First-principles data

formula, space group, system, method, remark, result
NbWSi4, Amm2, "+2.4% biaxial strain in (010), no Poisson relaxation", DFT-r2SCAN, doubtful, total energy per atom referenced to zero strain 20.86 meV/atom
ZnGa2Se4, Ama2, (001)-plane biaxial strain: -1%, DFT-PBEsol, -, total energy per atom referenced to zero strain 1.151 meV/atom; mean biaxial stress (tension positive) -0.681 GPa
ordered Mg0.5Zn0.5O, P3m1, "ε_[0001] = +1.5%, uniaxial", DFT-PBEsol, -, total energy per atom referenced to zero strain 0.901 meV/atom; stress along the uniaxial loading direction (positive for tension) 1.797 GPa
ordered Cd0.5Hg0.5Se, R3m, (0001)-plane biaxial strain: -3%, DFT-PBEsol, -, total energy per atom referenced to zero strain 14.10 meV/atom; mean biaxial stress (tension positive) -2.575 GPa
NbWS4, -, "sheet, in-plane uniaxial ε = +2%, ⊥ shortest lattice translation", PET-OMAD-S (machine-learned potential), -, total energy per atom referenced to zero strain 3.454 meV/atom; uniaxial membrane stress (negative in compression) 1.830 N/m
Ni6BSi2, P-62m, "uniaxial strain ∥ [0001]: +1.6%, transverse dimensions constant", PET-MAD-S 1.6 (machine-learned potential), -, total energy per atom referenced to zero strain 1.534 meV/atom; stress along the uniaxial loading direction (positive for tension) 3.018 GPa
ordered In0.5Ga0.5Te, I4/mcm, (001)-plane biaxial strain: +2.4%, DFT-PBE, -, total energy per atom referenced to zero strain 4.244 meV/atom; mean biaxial stress (tension positive) 0.816 GPa
MnFe5Sn2Ge2, Cm, "+3% uniaxial strain along [100], other dimensions held", MACE-MPA-0 (machine-learned potential), -, total energy per atom referenced to zero strain 6.262 meV/atom; stress along the uniaxial loading direction (positive for tension) 4.221 GPa